{"compound": "(101) surface of α-cristobalite SiO2 with 4.9 Q³ silanols/nm²", "system": "band of the Si-O stretch of O bonded to Hf and Si (mixed with the Hf-O stretch of O bonded to Hf and Si; one mode per cell) at the reacting site before the step Hf-O-H* + ZrCl4 → Hf-O-ZrCl3* + HCl (earlier: HfCl4 binds at O-H and loses Cl as HCl, then H2O replaces the grafted group's Cl with OH, releasing HCl (three times)), cell area 1.6 nm²", "method": "r2SCAN+rVV10", "remark": "such values missed their lab check in r2SCAN+rVV10", "harmonic wavenumber [cm-1]": 1052, "harmonic wavenumber with D in place of H [cm-1]": 1046}
{"compound": "Si(100)-(2×1), with one OH and one H on each dimer, and every OH on the same side of the row", "system": "band of the antisymmetric C-H stretch of CH3 bonded to N (the lower in wavenumber of 2 such; 4 modes per cell) at the reacting site after the step O-H* + Hf(NEtMe)4 → O-Hf(NEtMe)3* + HNEtMe, 1.2 nm² cell", "method": "r2SCAN+rVV10", "remark": "the product may have lower forms", "harmonic wavenumber (intensity-weighted mean) [cm-1]": 2995, "anharmonic wavenumber (Morse estimate) [cm-1]": 2864, "harmonic wavenumber with D in place of H [cm-1]": 2218}